am-Ga2O3, Ga atom (bonded to 5 O; 3.44 Å from the defect) at an O vacancy (charge 0; the missing O was bonded to 3 Ga; nearest metals Ga at 1.5 Å, Ga at 1.6 Å, Ga at 2.2 Å, Ga at 3.4 Å and Ga at 3.5 Å) by DFT-r2SCAN (remark: not checked against measurements; a learned potential made the glass; with the core hole its sign may differ) → Ga 1s binding energy shift without final-state effects, relative to the Ga average in the defect-free film 0.23 eV, initial-state chemical shift of the Ga 1s XPS binding energy from the same atom's defect-free value -0.18 eV
fluorinated monoclinic HfO2(-111), with 18.3 F per nm², reaction Hf(Me2amd)3* + F* → Hf vacancy + HfF(Me2amd)3(g) (Me2amd = N,N'-dimethylacetamidinate) at a top Hf atom (originally bonded to already come out onto the surface, 6.3 Å from its site, and has 6 F), in a rebuilt form of the surface, 1.31 nm² cell by HSE06-D3(BJ)//r2SCAN+rVV10 (remark: not checked against measurements; the surface has many rebuilt forms, and lower ones may exist; the surface is metastable, as it has a lower form) → desorption energy of the volatile etch product 4.23 eV
gas-phase dissociation CoCp(CNMe)⁻ → Co(CNMe)⁻ + Cp, CNMe: methyl isocyanide by ωB97M-V//ωB97X-D3(BJ) (remark: not checked against measurements; the double hybrid and the other functionals disagree; spin-contaminated; a ground state's spin is unsure) → ΔE of dissociation at 0 K 3.95 eV
Si(110) slab with H atoms on the remaining surface sites, band of the Si-H stretch of SiH bonded to three Si (one mode per cell) at the reacting site after the step SiH3* → SiH* + H2(g) (at two bonded surface atoms (Ge-SiH3 and Ge-H)), supercell cross-section 1.3 nm² by DFT-PBEsol (remark: not checked against measurements; the product may have lower forms; rough, from few k-points) → IR intensity per cell summed over both in-plane directions 54 km/mol
H interstitial defect in amorphous InGaZnO4, mean over the 11 sites having 1 In and 1 Zn as neighbours by DFT-HSE06 (remark: a learned potential made the glass; probably too shallow; leaves out levels buried in the valence band) → occupied Kohn-Sham level of H relative to the CBM, charge state -1 -2.07 eV
surface-bound CHC on the mixed Al/Ru-terminated (110) plane of RuAl, cell cross-section 1.01 nm^2 by optB88-vdW//rev-vdW-DF2 (remark: not checked against measurements; at best metastable in rev-vdW-DF2; a forced packing, past saturation) → average formation energy per adsorbed species at 8.9 per square nanometre, relative to CH4 and H2 in the gas phase 3.22 eV
perovskite BaTiO3 with 1 Y for Ti and 1 Nb for Ti in 8 formula units, lowest arrangement found, stress-free, space group Cm, pseudocubic axes a ≤ b ≤ c, single domain at 0 K and fixed strain by DFT (LDA) (remark: the same calculation in r2SCAN+rVV10 missed its lab check; seems to include a switch that may be irreversible; the cell is polar, so this may be a frozen ferroelectric's response) → dielectric constant along b between fields of ±1 MV/cm 165, induced polarization along b at 1 MV/cm (stiffer sense) 4.51 μC/cm2, stored energy density at 1 MV/cm along the b axis for the stiffer field polarity 2.07 J/cm³, induced polarization ΔP at E = 1 MV/cm in the more polarizable sense of b 24.53 μC/cm2, stored energy density at 1 MV/cm along the b axis for the softer field polarity 6.06 J/cm³
perovskite SrTiO3 with 1 Hf for Ti in 4 formula units, (001) film clamped to the lattice of SrMoO3, space group P1, pseudocubic axes a ≤ b by PBEsol on r2SCAN+rVV10 geometries (remark: not checked against measurements; for one orientation of the dopants) → average titanium Born charge along a 6.41 e, average Born effective charge of Ti along the b axis 6.42 e, site-averaged BEC of Ti along c 6.37 e, average oxygen Born charge along a -2.98 e, average Born effective charge of O along the b axis -2.98 e, site-averaged BEC of O along c -2.99 e
reaction between surface-bound SiI and H that leaves HI and Si adsorbed on an IrSi(011) surface terminated by silicon (Miller indices for b < a < c) by harmonic transition-state theory on RPBE//rev-vdW-DF2 (remark: an adsorbate has partly split; no saddle, and the path may rise further) → log10 of the forward reaction rate per site in s⁻¹ at unit coverages and 200 °C 1.9, log10 of the forward reaction rate per site in s⁻¹ at unit coverages and 300 °C 4.0, log10 of the forward reaction rate per site in s⁻¹ at unit coverages and 400 °C 5.4
an isolated pair of neutral Ru and Pd atoms, lowest electronic state found, relative to the separate atoms by scalar-relativistic MP2 (remark: not checked against measurements) → two-body interaction energy at 1.6 Å separation 8.215 eV
amorphous mixed oxide of indium, gallium and zinc in the atomic proportions 1:1:2, Zn atom (bonded to 4 O; 3.97 Å from the defect) at interstitial H (charge -1; as H on metal; nearest metals Zn at 1.5 Å, In at 2.0 Å, In at 3.3 Å, Zn at 3.6 Å and In at 3.7 Å) by LAK on r2SCAN geometries (remark: such values missed their lab check; a learned potential made the glass; usually not the lowest form at this charge; includes a lasting rearrangement of the glass) → ⁶⁷Zn quadrupolar coupling constant C_Q -23.8 MHz
amorphous mixed oxide of indium, gallium and zinc in the atomic proportions 5:1:3, O atom (of a hydroxyl; neighbours In at 2.09 Å (which has 6 O), In at 2.15 Å (6 O); H at 1.002 Å; 1.0 Å from the defect) at interstitial H (charge +1; as a hydroxyl; nearest metals In at 2.5 Å, In at 2.5 Å, In at 3.0 Å, In at 3.0 Å and In at 3.0 Å) by LAK ΔSCF on r2SCAN geometries (remark: a learned potential made the glass; without the cell's charged background, about 0.2 eV higher per unit of positive charge) → O 1s XPS binding energy shift vs. the mean over O atoms in the defect-free film 0.90 eV
a-Si3N4 with 4.3 NH2/nm² and 4.3 NH/nm², full inhibitor layer of methanesulfonic acid (bound by MeSO3H + NH2* → CH3SO3* + NH3), supercell area 1.16 nm², surface density 3.4 molecules per nm² by rev-vdW-DF2//r2SCAN+rVV10 (remark: r2SCAN+rVV10 missed its lab check on layers' densities and losses; one patch of a glass that a learned potential made; the slab has a lower form) → mean per-molecule reaction energy (ΔE) -0.87 eV, ΔEr of re-attaching the weakest-held molecule -0.75 eV
thermal ALD of Ru on Ru(0001) from Ru(EtCp)2, then O3, then H2, doses: 10 Pa for 2 s then 100 Pa for 10 s then 100 Pa for 10 s, with 5 s purges by a mean-field microkinetic model on r2SCAN+rVV10//rev-vdW-DF2 (worse than guessing on published processes) (remark: this model missed its lab check; the model has no sink for the precursor's carbon, so any that stays limits growth) → ALD window lower temperature limit, 50–400 °C scan 200 °C
dissociation of adsorbed NH3 into adsorbed NH2 and H on Cl-precovered Rh(111) (4.0 Cl atoms per nm²), cell cross-section 1.01 nm^2 by RPBE//rev-vdW-DF2 (remark: not checked against measurements) → reaction energy at infinite separation of the adsorbed species 0.60 eV
amorphous mixed oxide of indium, gallium and zinc in the atomic proportions 3:1:1, 12 O atoms (those within 4 Å of the defect) at an O vacancy holding one H (charge +1; as H on metal; the missing O was bonded to 3 In; nearest metals In at 2.0 Å, In at 2.1 Å, In at 2.2 Å, In at 3.2 Å and Ga at 3.6 Å) by DFT-r2SCAN (remark: not checked against measurements; a learned potential made the glass; without the cell's charged background, about 0.2 eV higher per unit of positive charge) → mean initial-state O 1s core-level shift (CLS) in binding energy vs. the same atoms without the defect 0.15 eV
amorphous mixed oxide of indium, gallium and zinc in the atomic proportions 10:1:1, Ga atom (bonded to 5 O; 3.67 Å from the defect) at interstitial H (charge -1; as H on metal; nearest metals Zn at 1.8 Å, In at 2.0 Å, In at 2.1 Å, Zn at 3.2 Å and In at 3.3 Å) by LAK on r2SCAN geometries (remark: such values missed their lab check; a learned potential made the glass; usually not the lowest form at this charge) → C_Q(⁷¹Ga) 6.8 MHz
t-phase ZrO2 (P42/nmc) with 12.5% Gd (cation-site basis) and 3.12% compensating O vacancies (O-site basis), epitaxially strained to the (111) plane of the polar phase at -2% biaxial strain, in its own lowest-energy orientation, single Zr28Gd4O62 SQS by DFT-r2SCAN (remark: not checked against measurements; the tetragonal cell is distorted, and is tetragonal only on average) → pseudocubic lattice parameter, shortest axis 5.141 Å, second-longest pseudocubic lattice parameter 5.154 Å, max(apc, bpc, cpc) 5.158 Å
TiSi2 (space group Fddd), randomly placed interstitial C atoms, 11.9 per 100 lattice sites by DFT-PBEsol (remark: a cell changed shape, which a film might not allow) → N(EF) 0.34 states/(eV atom)
gas-phase reaction CrO2(NH2)2⁻ → CrO(NH2)2⁻ + O by ωB97M-V//ωB97X-D3(BJ) (remark: not checked against measurements; unsure, as CCSD(T) disagrees; the double hybrid and the other functionals disagree) → ΔE of dissociation at 0 K 5.21 eV
clean TiN (100) facet, reaction RuO4 → RuO3* + O* at a full inhibitor layer of acetylacetone (enol) (bound by Hacac → C5H7O2* + ½ H2; 3.4 per nm²), less one molecule per cell,, supercell area 1.78 nm², p_gas = 10 Pa by transition-state theory on rev-vdW-DF2//r2SCAN+rVV10 (remark: not checked against measurements; from a constrained structure, not a true saddle; its electronic state is in doubt; other bonds change too; with estimated vibrations) → log10 of the net rate per site in s⁻¹ at 150 °C, ignoring competing reactions 4.3, log10 of the net rate per site in s⁻¹ at 250 °C, ignoring competing reactions 4.3, log10 of the net rate per site in s⁻¹ at 350 °C, ignoring competing reactions 4.2
Si0.5Ge0.5(100)-(2×1) surface, each dimer atom capped by one H, etch step (*Ge)2(*SiH)GeF + HF(g) → (*Ge)(*SiH)GeF2 + *GeH (HF breaking the Ge-Ge back bond), 1.22 nm^2 surface supercell by transition-state theory on rev-vdW-DF2//r2SCAN+rVV10 (remark: r2SCAN+rVV10 missed its lab check on barriers; one random arrangement of the alloy) → log10 of the rate per vacant site in s⁻¹ for barrier crossing from the gas phase, 1 Torr and 25 °C -14.8, log10 of the rate per vacant site in s⁻¹ for barrier crossing from the gas phase, 1 Torr and 250 °C -7.2, log10 of the rate per vacant site in s⁻¹ for barrier crossing from the gas phase, 1 Torr and 600 °C -3.0, log10 of the surface reaction rate constant in s⁻¹ at 25 °C, from the adsorbed state -12.8, log10 of the surface reaction rate constant in s⁻¹ at 250 °C, from the adsorbed state -2.0, log10 of the surface reaction rate constant in s⁻¹ at 600 °C, from the adsorbed state 3.8
a-SiO2 with 4.1 OH/nm², etch step (*O)SiF3 + H2O(g) → *OH + SiF3(OH)(g) (H2O breaking the last Si-O back bond; once the site has reacted with 2 HF), site with one Si atom initially bonded to three F (1.56, 1.57, 1.57 Å) and one O (1.60 Å), 1.45 nm² surface cell by transition-state theory on ωB97M-V//r2SCAN+rVV10 with a CCSD(T) cluster correction (remark: r2SCAN+rVV10 missed its lab check on barriers; one patch of a glass that a learned potential made; one site of one small amorphous model; the surface is metastable, as it has a lower form) → log10 of the rate per vacant site in s⁻¹ for barrier crossing from the gas phase, 1 Torr and 25 °C -13.1, log10 of the rate per vacant site in s⁻¹ for barrier crossing from the gas phase, 1 Torr and 250 °C -7.1, log10 of the rate per vacant site in s⁻¹ for barrier crossing from the gas phase, 1 Torr and 600 °C -3.7, log10 of the surface reaction rate constant in s⁻¹ at 25 °C, from the adsorbed state -6.5, log10 of the surface reaction rate constant in s⁻¹ at 250 °C, from the adsorbed state 1.8, log10 of the surface reaction rate constant in s⁻¹ at 600 °C, from the adsorbed state 6.2
clean copper (111) versus OH-terminated amorphous Ta2O5 (4.7 OH/nm²), initial uptake of HfCl4 after the inhibitor pyridine (100 Pa; a layer with a one-molecule gap in each cell wherever it stays), 10 Pa precursor partial pressure by transition-state theory on r2SCAN+rVV10 (no better than guessing on published processes) (remark: this method missed its lab check on sticking probabilities; first steps on ideal surfaces, not a film's selectivity; one patch of a glass that a learned potential made; the limits are for a further step that takes 1 s or no time; the slab has a lower form; this approach missed its lab check on selectivity; uptake on Cu(111) is rough; uptake on Ta2O5 may be too high) → lower bound on log10(r_uptake on Cu(111) / r_uptake on Ta2O5) at 150 °C -7.9, lower bound on log10(r_uptake on Cu(111) / r_uptake on Ta2O5) at 250 °C -9.4, lower bound on log10(r_uptake on Cu(111) / r_uptake on Ta2O5) at 350 °C -7.2, upper end of the range of log10(rate on Cu(111) / rate on Ta2O5) for uptake at 150 °C 0.0, upper end of the range of log10(rate on Cu(111) / rate on Ta2O5) for uptake at 250 °C 0.0, upper end of the range of log10(rate on Cu(111) / rate on Ta2O5) for uptake at 350 °C 0.0
cubic Nb (niobium) (space group Im-3m), Nb vacancy (v_{Nb}) diffusion, host-atom diffusion by optB86b-vdW on r2SCAN geometries → activation energy for diffusion including vacancy formation, thermal equilibrium vacancies 3.36 eV
an isolated pair of neutral Fe and La atoms, lowest electronic state found, classical scattering by the repulsive part of the potential, by centre-of-mass energy by scalar-relativistic ωB97M-V (remark: not checked against measurements) → σm at 100 eV 3.97 Å², σm at 300 eV 2.64 Å², σm at 1000 eV 1.51 Å², σm at 3000 eV 0.804 Å²
+2 charged peroxide defect (self-trapped holes) in amorphous indium gallium zinc oxide (In:Ga:Zn = 1:1:4), residing within a few Å of an O atom with states at the top of the valence band, original first shell: 2 Zn at 1.86 and 1.89 Å, 1 In at 1.97 Å by HISS (remark: a learned potential made the glass; not checked against measurements, and a related check on crystals missed; one site in one model) → transition level ε(+2/0) measured down from the CBM 2.47 eV, transition level ε(+2/0) measured from the VBM 0.81 eV
clean Mo(110), reaction MoO2(acac)2 → C10H13MoO6* + H* (by C-H scission; MoO2(acac)2 = bis(acetylacetonato)dioxomolybdenum) at a full inhibitor layer of aniline (bound by aniline → C6H6N* + ½ H2; 2.6 per nm²), simulation cell cross-section 1.54 nm² by r2SCAN+rVV10 (remark: not checked against measurements) → energy of the transition state with respect to the separated reactants 0.37 eV, ETS − EIS, with the adsorbed state as initial state (IS) 1.55 eV, increase in TS energy caused by the inhibitor, relative to the uninhibited surface, each at its best site 6.90 eV
rutile titanium dioxide, Fe-on-Ti substitution (FeTi), charge +2, spin 2, about Cs symmetry, nucleus: Ti with 6 O at 1.86 to 2.08 Å, 2.98 Å from the atom with the most spin by DD-PBE0 on HSE06 geometries (remark: hardly checked against measurements for such a metal) → isotropic HFCC of titanium-47 -2.11 MHz, anisotropic HFCC b(⁴⁷Ti) in A∥ = A_iso + 2b -0.47 MHz
structurally amorphous Cu65N35, simulated melt quench, clamped nuclei by r2SCAN + Kubo-Greenwood on PBEsol geometries (remark: this method missed its lab check on glasses; the cells have too few levels near the Fermi level for a sure extrapolation; the true value may be far higher, owing to localization; some light atoms bonded to each other; partly a metal with trapped N2 molecules; its elements have begun to separate, so it may depend on the cell's size; not fully relaxed; a learned potential made the glass) → residual resistivity ρ0 845 micro-ohm cm
interstitial H in the near-interface region of the Al2O3/GaN(0001) system, depth 3.7 Å in amorphous Al2O3 from interface 1 (Ga-polar (0001) GaN/a-Al2O3), q = +1: bonded to 1 O, q = -1: bonded to 2 Al by DFT-HSE06 (remark: one site in one model; its depth differs with its charge; this method missed its lab check; includes rebonding) → total mass-weighted displacement, +1/-1 9.6 amu^½ Å
reaction of MoOCl4 with N2H4 to form MoO(NH2NH)Cl3 and HCl in the gas phase by ωB97M-V//ωB97X-D3(BJ) → κ_Eckart (highest TS, 100 °C) 1, κ_Eckart (highest TS, 200 °C) 1, κ_Eckart (highest TS, 300 °C) 1, κ_Eckart (highest TS, 400 °C) 1